formula  space group  case  theory  distance between the Ru-Si neighbours that the load stretches most (at 0% tensile strain) [Å]  distance between the Ru-Si neighbours that the load stretches most (at 1.2% tensile strain) [Å]  distance between the Ru-Si neighbours that the load stretches most (at 3% tensile strain) [Å]  distance between the Ru-Si neighbours that the load stretches most (at 6% tensile strain) [Å]
cubic ruthenium monosilicide (RuSi)  Pm-3m  strained along the (111) plane normal, no lateral cell relaxation  DFT (r2SCAN)  2.523  2.553  2.599  2.674